First-principles data

rev-vdW-DF2 on r²SCAN+rVV10 geometries predicts that the complex of one NH₃ molecule with a free-standing hexagonal BN monolayer whose pore (one missing six-atom ring) is lined by 6 H atoms, one per rim atom (remark: r2SCAN+rVV10 missed its lab check on the few such cases measured; the gas bonds to the opening on its way, and may stay there; the molecule can also react with the sheet; partly strain, at r2SCAN+rVV10's lattice constant) has a permeation transition-state energy relative to the gas phase of 1.14 eV and an activation barrier Ea for the physisorbed species to penetrate the sheet of 1.36 eV.